First-principles data

With r2SCAN+SOC, we obtain for a MoV2(1 1 0) slab (space group I4/mmm) (6.4 Å film) a density of states within about 0.2 eV of the Fermi level of 1.222 states/eV per atom. Calculations on a (001) surface slab of Al2NiPd6 (about 12 Å thick ({110} on the underlying tetragonal axes), with Mg for the outermost Al) with PBEsol yield a density of states within about 0.2 eV of the Fermi level of 0.855 states/eV per atom, a spin polarisation near the Fermi level of -31.51 % and a largest spin moment on one atom of 0.408 μB. Calculations on a GaCuU(11-20) slab (space group P6_3/mmc) (6.9 Å film) with PBEsol yield a density of states within about 0.2 eV of the Fermi level of 1.649 states/eV per atom, a spin polarisation near the Fermi level of 46.47 % and a largest spin moment on one atom of 2.206 μB. Calculations on a (111) surface slab of Ga6FeY2 (about 15 Å thick (on the ordered crystal's own axes)) with SOGGA (remark: doubtful) yield a density of states within about 0.2 eV of the Fermi level of 0.448 states/eV per atom, a spin polarisation near the Fermi level of 6.62 % and a largest spin moment on one atom of 1.873 μB. Calculations on a Ca3Sr2Ba(1 1 0) slab (space group P4/mmm) (13.0 Å film) with PBEsol (remark: doubtful) yield a density of states within about 0.2 eV of the Fermi level of 1.477 states/eV per atom. Calculations on a V5Nb3(1 0 0) slab (space group Cmmm) (7.8 Å film) with HSE06 yield a density of states within about 0.2 eV of the Fermi level of 0.756 states/eV per atom. With HSE06, we obtain for a ZnCa4Sr3(1 1 0) slab (space group P4/mmm) (13.7 Å film) a density of states within about 0.2 eV of the Fermi level of 0.887 states/eV per atom. Calculations on a Cu4PdMg5(1 1 0) slab (space group P4/mmm) (6.6 Å film) with HSE06 yield a density of states within about 0.2 eV of the Fermi level of 0.324 states/eV per atom. With rev-vdW-DF2, we obtain for a NiMoTiHf(1 1 0) slab (space group P4mm) (11.2 Å film) a density of states within about 0.2 eV of the Fermi level of 1.152 states/eV per atom. With optPBE-vdW, we obtain for a (100) surface slab of Ta4N5 (about 14 Å thick) a density of states within about 0.2 eV of the Fermi level of 0.307 states/eV per atom. Calculations on ZrMo2SiC4 (space group P3m1) with AM05 yield a density of states within about 0.2 eV of the Fermi level of 0.340 states/eV per atom. With PBEsol, we obtain for a Fe8Mn(1 1 0) slab (space group I4/mmm) (11.8 Å film) a density of states within about 0.2 eV of the Fermi level of 1.143 states/eV per atom, a spin polarisation near the Fermi level of 28.24 % and a largest spin moment on one atom of 2.416 μB. With TM, we obtain for the (11-20) surface of RuO3 (space group P6322) (11.8 Å film) a density of states within about 0.2 eV of the Fermi level of 0.468 states/eV per atom. Calculations on a RhIr2Sc4(10-11) slab (space group R-3m) (7.6 Å film) with r2SCAN+rVV10 yield a density of states within about 0.2 eV of the Fermi level of 0.683 states/eV per atom. Calculations on the (001) surface of Sc2NiAl4Ge2 (space group I4/mmm) (9.3 Å film) with r2SCAN yield a density of states within about 0.2 eV of the Fermi level of 0.566 states/eV per atom. Calculations on FeCrNbTa (space group P4mm) with HSE06 yield a density of states within about 0.2 eV of the Fermi level of 0.531 states/eV per atom, a spin polarisation near the Fermi level of 5.11 % and a largest spin moment on one atom of 2.368 μB. With HSE06, we obtain for a (110) surface slab of Cu8Sb (about 11 Å thick, with Mn for the outermost Cu) a density of states within about 0.2 eV of the Fermi level of 0.325 states/eV per atom, a spin polarisation near the Fermi level of -28.66 % and a largest spin moment on one atom of 4.260 μB. With MGGAC, we obtain for an AlAu(0 1 0) slab (space group Pnma) (7.0 Å film) (remark: doubtful) a density of states within about 0.2 eV of the Fermi level of 0.296 states/eV per atom. Calculations on the (110) surface of MnPdAl2 (space group P4/mmm) (6.0 Å film) with PBEsol yield a density of states within about 0.2 eV of the Fermi level of 0.781 states/eV per atom, a spin polarisation near the Fermi level of -16.76 % and a largest spin moment on one atom of 2.935 μB. Calculations on a Sn3AuSb(0 0 1) slab (space group P2_1/c) (5.9 Å film) with HSE06 (remark: doubtful) yield a density of states within about 0.2 eV of the Fermi level of 0.440 states/eV per atom. With HSE06, we obtain for a (100) surface slab of AlPt2MgCa (about 10 Å thick, with Zn for the outermost Al) (remark: doubtful) a density of states within about 0.2 eV of the Fermi level of 0.332 states/eV per atom. With HSE06, we obtain for a CuNiYSi2(1 0 0) slab (space group I-4m2) (7.9 Å film) a density of states within about 0.2 eV of the Fermi level of 0.465 states/eV per atom. Calculations on Ag2Y3Si4 (space group C2/m) with HSE06 yield a density of states within about 0.2 eV of the Fermi level of 0.267 states/eV per atom. With HSE06, we obtain for the (001) surface of Pt2Cu (space group I4/mmm) (5.6 Å film) a density of states within about 0.2 eV of the Fermi level of 0.946 states/eV per atom. With OFR2, we obtain for PdHfSi (space group P-62m) a density of states within about 0.2 eV of the Fermi level of 0.383 states/eV per atom. Calculations on the (110) surface of VMo8 (space group I4/mmm) (13.2 Å film) with PBEsol yield a density of states within about 0.2 eV of the Fermi level of 0.735 states/eV per atom. Calculations on the (110) surface of Nb2MoCo (space group Fm-3m) (6.6 Å film) with HSE06 yield a density of states within about 0.2 eV of the Fermi level of 0.515 states/eV per atom, a spin polarisation near the Fermi level of -3.38 % and a largest spin moment on one atom of 1.954 μB. With TASK, we obtain for an AlGa2Mg3(0 1 0) slab (space group Ibam) (21.3 Å film) (remark: doubtful) a density of states within about 0.2 eV of the Fermi level of 0.211 states/eV per atom. Calculations on a PtZrGe(0 1 0) slab (space group Pnma) (7.9 Å film) with HSE06 yield a density of states within about 0.2 eV of the Fermi level of 0.459 states/eV per atom. Calculations on an AlIr2TiY(1 0 0) slab (space group I-4m2) (6.0 Å film) with r2SCAN+SOC yield a density of states within about 0.2 eV of the Fermi level of 0.505 states/eV per atom. Calculations on an AgAu3Pd3(10-10) slab (space group P6_3/m) (12.9 Å film) with PBEsol yield a density of states within about 0.2 eV of the Fermi level of 0.723 states/eV per atom. Calculations on the (10-10) surface of In6N3PAs2 (space group P31m) (17.3 Å film) with r2SCAN+D4 yield a density of states within about 0.2 eV of the Fermi level of 0.045 states/eV per atom.